formula & case & method & remark & log10 of the uptake rate on Cu(111) over that on Al2O3 (150 °C) & log10 of the uptake rate on Cu(111) over that on Al2O3 (250 °C) & log10 of the uptake rate on Cu(111) over that on Al2O3 (350 °C) \\
\hline
clean Cu(111) vs. amorphous Al$_{2}$O$_{3}$ with 7.2 OH/nm² & initial uptake of pentakis(dimethylamido)tantalum with no inhibitor, p$_{precursor}$ = 10 Pa & transition-state theory on optB88-vdW//r2SCAN+rVV10 (no better than guessing on published processes) & r2SCAN+rVV10 missed its lab check on sticking probabilities; first steps on ideal surfaces, not a film's selectivity; one patch of a glass that a learned potential made; the slab has a lower form; this approach missed its lab check on selectivity; uptake on Cu(111) may be too high & 0.0 & -0.1 & -0.5 \\